Computed values

Within r2SCAN meta-GGA, a (10-10) slab of lanthanum copper tin selenide La3CuSnSe7 [P63] is found to have an ionization energy of 5.54 eV.

Within r2SCAN meta-GGA, the (310) surface of Bi2TiO5 [Cmc21] is found to have an ionization energy of 7.01 eV.

The (001) surface of anti-Ruddlesden–Popper Ba4As2O [I4/mmm] was studied in r2SCAN+rVV10, where its ionization energy equals 2.78 eV.

A (130) slab of rubidium copper zirconium sulfide RbCuZrS3 [Cmcm] was studied in r2SCAN meta-GGA, where its ionization energy equals 4.46 eV.

A (0001) slab of Bi2Ge2Se5 [P-3m1] was studied in r2SCAN+rVV10, where its ionization energy equals 5.62 eV.

Within r2SCAN meta-GGA, a (0001) slab of Ca2NF [R-3m] is found to have an ionization energy of 3.55 eV.

A (10-10) slab of LiHo3GeS7 [P63] was studied in r2SCAN meta-GGA (remark: 4f levels left out), where its ionization energy equals 5.36 eV.

Within r2SCAN+rVV10, the (110) surface of In2GeI8 [C2/m] is found to have an ionization energy of 6.41 eV.

A (101) slab of perovskite SrBiO3 was studied in r2SCAN meta-GGA, where its ionization energy equals 4.00 eV.

Within r2SCAN+rVV10, a (10-1) slab of SiClF3 [P21] is found to have an ionization energy of 9.02 eV.

Within r2SCAN+rVV10, a (100) slab of Sb2TeSe2 [C2/m] is found to have an ionization energy of 5.11 eV.

Within r2SCAN+rVV10, the (112) surface of MgZnTe2 [P-4m2] is found to have an ionization energy of 5.75 eV.

Within r2SCAN meta-GGA, a (210) slab of Zn4MnTe4Se [I-4] is found to have an ionization energy of 5.28 eV.

A (10-14) slab of dolomite CaMg(CO3)2 was studied in r2SCAN meta-GGA, where its ionization energy equals 6.61 eV.

A (100) slab of BaGdCuO2(BO3) [P4bm] was studied in r2SCAN meta-GGA, where its ionization energy equals 5.65 eV.

Within r2SCAN meta-GGA, a (010) slab of strontium sulfide SrS3 [Aea2] is found to have an ionization energy of 5.05 eV.

Within r2SCAN meta-GGA, a (101) slab of strontium titanium oxide SrTi3O7 [P21/m] is found to have an ionization energy of 6.93 eV.

Within r2SCAN+rVV10, the (130) surface of Ba2CdAs2 [Cmc21] is found to have an ionization energy of 3.26 eV.

The (010) surface of M'-YTaO4 [P2/c] was studied in r2SCAN meta-GGA, where its ionization energy equals 7.87 eV.

Within r2SCAN meta-GGA, a (0001) slab of rosiaite-type CaSb2O6 is found to have an ionization energy of 5.69 eV.

Within r2SCAN meta-GGA, a (111) slab of cubic ZrO2 [Fm-3m] is found to have an ionization energy of 7.17 eV.

A (010) slab of wurtz-stannite Li2CdGeO4 was studied in r2SCAN meta-GGA, where its ionization energy equals 6.43 eV.

Within r2SCAN meta-GGA, a (010) slab of Ag3PS4 [Pmn21] is found to have an ionization energy of 5.67 eV.

A (10-1) slab of As4S5 [P21/m] was studied in r2SCAN+rVV10, where its ionization energy equals 6.20 eV.

The (100) surface of Sb2Se2S [Pnma] was studied in r2SCAN+rVV10, where its ionization energy equals 5.44 eV.

Within r2SCAN+rVV10, a (10-11) slab of NaBS2 [R-3c] is found to have an ionization energy of 5.81 eV.

Within r2SCAN meta-GGA, a (110) slab of LiH2AsO4 [Pna21] is found to have an ionization energy of 7.41 eV.

Within r2SCAN meta-GGA, the (100) surface of KTl2ScF6 [Fm-3m] is found to have an ionization energy of 7.10 eV.

The (102) surface of In2Sn3S7 [P21/m] was studied in r2SCAN meta-GGA, where its ionization energy equals 5.45 eV.

Within r2SCAN+U, a (011) slab of Mn3(AsO4)2 [P21/c] is found to have an ionization energy of 6.33 eV.

Within r2SCAN+rVV10, a (001) slab of PdSeI2 [P-1] is found to have an ionization energy of 5.68 eV.

Within r2SCAN meta-GGA, a (001) slab of tantalum niobium oxide TaNbO4 [C2/m] is found to have an ionization energy of 5.51 eV.